Calculations on TaMoN (Cm) with PBEsol yield an electronic density of states near the Fermi level (within about 0.4 eV) of 0.576 states/eV per atom.
Calculations on a neutral Ir-on-Bi antisite defect in IrBiO4 (P-1) (supercell of 36 atoms) with LDA yield an electronic density of states near the Fermi level (within about 0.4 eV) of 0.522 states/eV per atom.
Calculations on a neutral Ta-site vacancy in TaIr7 (Fm-3m) (supercell of 32 atoms) with r2SCAN yield an electronic density of states near the Fermi level (within about 0.4 eV) of 0.752 states/eV per atom.
With PBEsol, we obtain for a neutral Zn-site vacancy (site 2 of 3) in Sr2Au3Zn4Sn (P-4m2) (supercell of 30 atoms) an electronic density of states near the Fermi level (within about 0.4 eV) of 0.418 states/eV per atom.
With HSEsol, we obtain for Zr5AlPb2 (I4/mcm) an electronic density of states near the Fermi level (within about 0.4 eV) of 0.718 states/eV per atom.
Calculations on a neutral Ti-on-Ga antisite defect (site 1 of 2) in Ti2Ga5 (P4/mbm) (supercell of 42 atoms) with r2SCAN+SOC yield an electronic density of states near the Fermi level (within about 0.4 eV) of 0.550 states/eV per atom.
With r2SCAN, we obtain for a neutral In vacancy (site 2 of 2) in Ca9In3N2 (P-3m1) (28-atom cell) (remark: doubtful: the average over energy may be far from the value at the Fermi level itself, and can even change the other way) an electronic density of states near the Fermi level (within about 0.4 eV) of 0.635 states/eV per atom.
With r2SCAN, we obtain for V6IrRh (Pm-3) an electronic density of states near the Fermi level (within about 0.4 eV) of 0.788 states/eV per atom and a ΔE_mix vs. Pm-3n V3Ir and Pm-3n V3Rh of 0.736 meV atom⁻¹.
Calculations on Pd substituting for Ag in Sc4AgCu2Ga (R-3m) (1 in 4) with HSE06 yield an electronic density of states near the Fermi level (within about 0.4 eV) of 0.549 states/eV per atom.
Calculations on an O-on-N substitution in Ti3ZnN (P6_3/mmc) (1 in every 6 substituted) with AM05 yield an electronic density of states near the Fermi level (within about 0.4 eV) of 0.492 states/eV per atom.
With PBEsol, we obtain for Nb2PtRh5 (P4/mmm) (two solute atoms far from each other) (remark: doubtful: the average over energy may be far from the value at the Fermi level itself, and can even change the other way) an electronic density of states near the Fermi level (within about 0.4 eV) of 0.588 states/eV per atom.
Calculations on ZrIrRhIn (I-4m2) with vdW-DF-C09 yield an electronic density of states near the Fermi level (within about 0.4 eV) of 0.330 states/eV per atom.
Calculations on a neutral Ru-site vacancy (next to 4 Hf and 4 Sc) in Sc2HfRu3 (P-3m1) (supercell of 36 atoms) with r2SCAN yield an electronic density of states near the Fermi level (within about 0.4 eV) of 0.593 states/eV per atom.
With SG4, we obtain for Ir4PtAl5 (P4/mmm) an electronic density of states near the Fermi level (within about 0.4 eV) of 0.221 states/eV per atom.
Calculations on a neutral Zn-on-Ga antisite defect in Sc4RhZnGa2 (R-3m) (supercell of 32 atoms) with HSE03 yield an electronic density of states near the Fermi level (within about 0.4 eV) of 0.421 states/eV per atom.
Calculations on a Se-on-B substitution in Sc2Rh5ZnB2 (P4/mbm) (1 in every 8 substituted) with HSE06 yield an electronic density of states near the Fermi level (within about 0.4 eV) of 0.254 states/eV per atom.
Calculations on Hf2VS4Se2 (P-3m1) with rVV10 yield an electronic density of states near the Fermi level (within about 0.4 eV) of 0.317 states/eV per atom, a spin polarization near EF of 64.62 % and a maximum site-projected spin moment of 1.208 μ_B.
Calculations on AgTeO3 (C2/m) with r2SCAN+D4 yield an electronic density of states near the Fermi level (within about 0.4 eV) of 0.415 states/eV per atom.
Calculations on a Nb-on-Ta substitution in TiTaGe (I4/mmm) (1 in every 10 substituted) with AM05 yield an electronic density of states near the Fermi level (within about 0.4 eV) of 0.632 states/eV per atom.
Calculations on a Nb-on-W substitution (next to 11 Pd and 1 W) in W3Pd13 (Amm2) (1 in every 6 substituted) with r2SCAN+D3(BJ) yield an electronic density of states near the Fermi level (within about 0.4 eV) of 0.695 states/eV per atom.
Calculations on Ru substituting for Ir in IrGaAl4 (Fddd) (1 in 4) with HSE06 yield an electronic density of states near the Fermi level (within about 0.4 eV) of 0.288 states/eV per atom.
Calculations on Ni7Ge (P-6m2) with SCAN+rVV10 yield an electronic density of states near the Fermi level (within about 0.4 eV) of 0.975 states/eV per atom, a spin polarization near EF of -57.13 % and a maximum site-projected spin moment of 0.743 μ_B.
With HSE06, we obtain for a vanadium-on-W substitution in monoclinic WP2 (doped with 25% vanadium) an electronic density of states near the Fermi level (within about 0.4 eV) of 0.306 states/eV per atom.
With PBEsol, we obtain for a neutral vanadium-on-Hf antisite defect (next to 1 C and 5 N) in Hf3VCN3 (Amm2) (supercell of 32 atoms) an electronic density of states near the Fermi level (within about 0.4 eV) of 0.376 states/eV per atom, a spin polarization near EF of 1.85 %, a net spin magnetic moment per cell of 1.309 μ_B and a maximum site-projected spin moment of 0.493 μ_B.